First-principles data

Q: What does r²SCAN give for a (221)-oriented Ti2WB2 surface in P4/mbm?
A: The specific surface energy is 3.43 J/m2.

Q: What does Meep, on r2SCAN+rVV10 with the gap of HSE06 give for In3AlAs4 in P-43m?
A: The wire-grid polarizer extinction ratio at 365 nm is 23.9 dB and the wire grid polarizer transmission (365 nm) is 68 %.

Q: What does r2SCAN+U give for Ni2Te3O8 in C2/c (remark: without scattering by spins)?
A: The κL along a at 300 K (BTE, r2SCAN+U) is 3.57 W m⁻¹ K⁻¹, the lattice contribution to the thermal conductivity along b at 300 K (Peierls–Boltzmann equation, r2SCAN with a Hubbard U correction) is 3.43 W m⁻¹ K⁻¹, the lattice thermal conductivity along the c axis at 300 K (BTE, r2SCAN+U) is 4.14 W m⁻¹ K⁻¹, the largest eigenvalue of κ_lat (r2SCAN+U, phonon BTE, T = 300 K) is 4.27 W m⁻¹ K⁻¹ and the directionally averaged isotopically pure lattice thermal conductivity κ_lat at 300 K from the Boltzmann transport equation with r²SCAN+U is 3.70 W m⁻¹ K⁻¹.

Task: estimate the r²SCAN result for the (101) surface of SmAuSb2 in P4/nmm.
Answer: WF 4.45 eV

Task: estimate the r²SCAN result for orthorhombic perovskite lutetium cobaltite.
Answer: magnetic moment per atom 0.00 Bohr magnetons per atom

Q: What does r²SCAN give for Zr8O2N3 in C2/m?
A: The Drude plasma frequency calculated with r2SCAN is 2.74 eV, the electrical resistivity of a square nanowire 8 nm wide at 300 K (r2SCAN) is 75.4 μΩ-cm, the phonon-limited resistivity at 77 K from the Ziman formula (r2SCAN) is 8.44 μΩ-cm, the Drude momentum relaxation time at T = 300 K calculated with r²SCAN is 8.1 fs, the phonon-limited (1/ρ)(dρ/dT) at T = 300 K from r2SCAN is 0.408 % per K and the resistivity anisotropy ρ_max/ρ_min (r2SCAN) is 1.88.

Task: estimate the r²SCAN result for MgHfF6 in Fm-3m.
Answer: magnetic moment per atom 0.00 Bohr magnetons per atom

Task: estimate the r2SCAN+rVV10 with the gap of HSE06, with independent particles result for CuZnGaSe3 in C2221.
Answer: extinction coefficient κ of the film at a wavelength of 365 nm 0.90 and n_film(365 nm) 2.88

Q: What does r²SCAN give for the (221) surface of Fe3Rh in P4/mmm?
A: The specific surface energy is 2.58 J/m2.

Task: estimate the r2SCAN+U result for a (012)-oriented Cr8O21 surface in P-1.
Answer: ionization potential 7.68 eV

Q: What does r²SCAN give for HfFeAl5 in P4/mmm?
A: The shear modulus μ is 82 GPa and the modulus of elasticity is 197 GPa.

Q: What does r2SCAN, from the optical spectrum give for Pd5Hg2In in I4/mmm?
A: The plasma frequency ωp of the free electrons is 5.36 eV.

Task: estimate the r²SCAN result for AcPt2In4 in Pnma.
Answer: E_form -0.76 eV/atom

Q: What does r²SCAN give for a (101)-oriented MoNiB2 surface in Pnma (spin-restricted)?
A: The specific surface energy is 2.93 J/m2.

Q: What does LDA give for Co5Ni3Al18 in Cm (compare: mixture)?
A: The volume in the local-density approximation is 13.20 A^3/atom and the E_f (LDA) is -0.531 eV/atom.

Q: What does GGA-PBEsol give for ScRu2B3 in Cmcm?
A: The E_form is -0.66 eV/atom.